When CsSnICl₂ (Cm) is calculated with r2SCAN with spin-orbit coupling, the uniaxial spin fraction at the CB edge (r2SCAN) is 85 % and the ΔE_valley (VBM, r2SCAN) is 0.000 meV.